Computed values

At the DD-PBE0 on HSE06 geometries level, a substitutional copper impurity (Cu(Si)) in diamond cubic silicon (charge -2, spin 1/2, about Cs symmetry, nucleus: Si with 4 Si at 2.36 to 2.37 Å, 2.37 Å from the atom with the most spin, mean of 2 alike) shows an atomic spin population (Voronoi partitioning) of 0.029 electrons.